First-principles data

| Compound | Symmetry | System | Functional | Atomic volume [Å^3/atom] |
|---|---|---|---|---|
| Li2HgGeTe4 | I-42m | - | HSE06+D3 | 28.8 |
| magnesium rhodium antimonide (Mg2RhSb) | F-43m, No. 216 | - | r2SCAN+rVV10 | 17.7 |
| mercury bismuth antimonide (HgBiSb) | C2/m, No. 12 | - | r2SCAN+rVV10 | 30.3 |
| TaCuSi | Pnma | - | DFT-r2SCAN | 13.8 |
| La5Sb38As5 | P4/mmm, No. 123 | no spin | r2SCAN+rVV10 | 29.3 |
| PbSnGeTe3 | Cm | - | r2SCAN+rVV10 | 31.1 |
| thiospinel Rh2CoS4 | - | - | r2SCAN+rVV10 | 16.7 |
| MgCuGa2 intermetallic | P4_2/mnm, No. 136 | - | DFT-r2SCAN | 17.2 |
| strontium tungsten oxide (Sr3WO6) | R-3c, No. 167 | - | DFT-r2SCAN | 15.5 |
| LaNiP | P63/mmc | - | DFT-r2SCAN | 19.1 |
| BeSr4Si3B2O14 | P-42_1m, No. 113 | no spin | DFT-r2SCAN | 11.8 |
| GdFePd6 intermetallic | Fm-3m, No. 225 | - | DFT-r2SCAN | 15.9 |
| Mg15NiO16 | R-3m | - | r2SCAN+U | 9.3 |
| rubidium copper tantalum telluride (Rb2CuTaTe4) | Fddd, No. 70 | - | DFT-r2SCAN | 37.9 |
| LiGa6Si | Imm2 | - | r2SCAN+rVV10 | 20.9 |
| aluminum telluride (AlTe) | R3m, No. 160 | - | r2SCAN+rVV10 | 31.3 |